Computed values

We ran PBEsol on Zr₂TiBi [Cmcm] and found that its longest center-to-vertex distance in the Zr coordination polyhedron is 3.424 angstrom.

We ran r2SCAN on ordered Hf₀.₂₅Zr₀.₂₅Ti₀.₅NbGe [Amm2] (at 8 GPa) and found that its longest center-to-vertex distance in the Zr coordination polyhedron is 2.714 angstrom and its volume change is -4.633 %.